Calculated properties

With HSE06 ΔSCF on r2SCAN+rVV10 geometries, we obtain for an In atom (bonded to 3 Cl, and to 2 O of the surface) of intact adsorbed InCl3 on hydroxylated α-Al2O3(0001) surface with 15.3 bridging OH groups per nm² (surface coverage 0.73 nm⁻²) (remark: not checked against measurements) a shift in In 3d5/2 core ionisation energy relative to indium attached to 3 Cl in InCl3 gas of -3.96 eV.